Computed values

| Crystal | Space group | Functional | Remark | Net moment [μB/atom] |
|---|---|---|---|---|
| BiRhF8 | P-1 | r2SCAN+rVV10 | - | 0.0 |
| MgIn2Ga2O7 | P6_3mc | r2SCAN meta-GGA | - | 0.0 |
| Th3Sn2 | P4/mbm | GGA-PBE | - | 0.0 |
| NpHg2Cd2 | R-3m | r2SCAN meta-GGA | - | 0.0 |
| cubic BaZrO3 | - | r2SCAN meta-GGA | - | 0.0 |
| wurtzite ZnTe | - | HSE06+D3 | - | 0.0 |
| KYTe2 | R-3m | r2SCAN+rVV10 | - | 0.0 |
| Ba5Bi3 | P6_3/mcm | GGA-PBE | - | 0.1 |
| BiMgVO5 | P21/c | r2SCAN meta-GGA | - | 0.0 |
| LaI2 | I4/mmm | r2SCAN+rVV10 | - | 0.0 |
| Cs2YbI2Br2 | I4/mmm | r2SCAN+rVV10 | - | 0.0 |
| Zr4In5N3 | P-3m1 | r2SCAN meta-GGA | - | 0.0 |
| GdLu2Cd3 | P4/mmm | r2SCAN meta-GGA | - | 1.3 |
| Pr3PtP2 | Cmcm | r2SCAN meta-GGA | 4f moments left out | 0.0 |
| CsBa2PdH5 | I4/mcm | r2SCAN meta-GGA | - | 0.0 |
| ZnSiAs2 | R3m | r2SCAN meta-GGA | - | 0.0 |
| Li2Si2O5 | Pbcn | r2SCAN meta-GGA | - | 0.0 |
| Mg2SnO4 | P4_122 | r2SCAN meta-GGA | - | 0.0 |
| La2RhGa | Amm2 | r2SCAN meta-GGA | - | 0.0 |
| CaRuP | P4/nmm | r2SCAN meta-GGA | - | 0.0 |
| wurtz-stannite Li2CdGeS4 | - | r2SCAN meta-GGA | - | 0.0 |
| Cs3Ni2Ru4As6 | Immm | r2SCAN+rVV10 | - | 0.0 |
| cubic CdO2 | - | r2SCAN+rVV10 | - | 0.0 |
| Pt3Ga3Ge4 | Im-3m | r2SCAN meta-GGA | - | 0.0 |